Calculated properties

Ca2MnBiO6 (C2/m), (010) surface, 8.3 Å film; LDA (remark: not the ground state); magnetic moment 0.27 μ_B/atom
Nb₃S₄ (P6₃/m, no. 176), C_S (6-fold site), on 1 of 16 sublattice sites; PBEsol; energy of substitution 2.26 eV
TaTi2Mo5 (P42/mmc); MACE-MPA-0 (machine-learned potential); G_VRH 60.49 GPa; Young's modulus (Voigt–Reuss–Hill average) 165.8 GPa; elastic modulus C11 367.8 GPa; elastic modulus C12 137.8 GPa; elastic modulus C13 136.9 GPa; elastic modulus C33 359.9 GPa
Cd₂Sr (Imma, no. 74); PBEsol; D(E) averaged from about 0.2 eV below to about 0.2 eV above E_F 0.679 states/eV per atom
As₂BaCaCd (Cmc2₁, no. 36); BLYP; computed bandgap 0.80 eV
AgF₄NaO₄V₂ (P2/c, no. 13), neutral Cuᵢ, cell size N_atoms = 48; HSE06 (remark: doubtful); computed widest band gap in the vicinity of the Fermi level 1.355 eV
Hg₂MgS₃ (Imm2, no. 44), (010) facet, 18.4 Å thin film; r²SCAN; CBM depth below vacuum 5.05 eV
CuNiSiSr (P-6m2, no. 187), (11-20) facet, 8.1 Å thin film; GAM; D(E) averaged from about 0.2 eV below to about 0.2 eV above E_F 0.686 states/eV per atom
GaGeMn (P4/nmm, no. 129), Sc_Mn, on 1 of 8 sublattice sites; PBEsol+DMFT; maximum long-time d-shell magnetic moment in the paramagnetic phase 2.051 μ_B; maximum instantaneous local moment of a d shell 2.661 μ_B
ilmenite-type Cl₃MnNa; PBEsol; largest on-site spin moment 4.426 μ_B
CrMnTiV (P4mm, no. 99); PBEsol; D(E) averaged from about 0.4 eV below to about 0.4 eV above E_F 1.102 states/eV per atom
C₄NNa₄P₃ (Fmm2, no. 42); PBEsol; formation energy 0.53 eV per atom
Bi₃InTe₄ (I4/mmm, no. 139), (100) facet, 12.8 Å thin film; r²SCAN+D4 (remark: doubtful); D(E) averaged from about 0.2 eV below to about 0.2 eV above E_F 0.473 states/eV per atom
Mg₂SSe₃Te₄Zn₆ (Fmm2, no. 42); HSE06; mixing energy relative to MgZn₃Se₂Te₂ and MgZn₃S₂Te₂ in the Pmm2 structure 4.775 meV/atom
TiNbPdZn (P4mm); r²SCAN+D3(BJ); D(E) averaged from about 0.4 eV below to about 0.4 eV above E_F 0.729 states/eV per atom
Pt₃V (Pm-3m, no. 221), (311) facet, 7.0 Å thin film; PBEsol; D(E) averaged from about 0.2 eV below to about 0.2 eV above E_F 1.010 states/eV per atom; degree of spin polarisation around E_F 30.19 %; largest on-site spin moment 0.953 μ_B
Cs4Ca2Cl4IBr3 (Amm2); PBEsol; CBM effective mass 0.36 m_e
CN₅Ti₂W₄ (P3m1, no. 156), neutral V_W (site 3 of 4), cell size N_atoms = 48; r²SCAN; mean outward displacement of first-shell atoms from the defect site 0.059 Å; maximum host-atom displacement 0.193 Å
CdZn7Se2Te6 (Pmm2), neutral Cu interstitial, 32-atom cell, from the pure elements; PET-MAD-S 1.6+D3(BJ) (machine-learned potential); defect formation enthalpy ΔH_f 1.43 eV
PPd₈Zn₂ (P4/mmm, no. 123), neutral Pd_Zn, cell size N_atoms = 44; r²SCAN; D(E) averaged from about 0.4 eV below to about 0.4 eV above E_F 0.626 states/eV per atom
MgHg3Se2Te2 (Cmm2), S substituting for Se, 1 in 8; HSE06; computed widest band gap in the vicinity of the Fermi level 0.659 eV; computed HOMO-LUMO gap 0.659 eV
PdTa (P4/mmm, no. 123), (110) facet, 11.8 Å thin film; r²SCAN+SOC; surface energy 2.51 J m-2
IrLi₂Mg (P-43m, no. 215), Mn_Mg (next to 4 Ir, 4 Li and 6 Mg), on 1 of 8 sublattice sites; r²SCAN; energy of substitution 0.01 eV
Ni₄Si (I4/m, no. 87), (110) facet, 7.7 Å thin film; PBEsol; workfunction 4.56 eV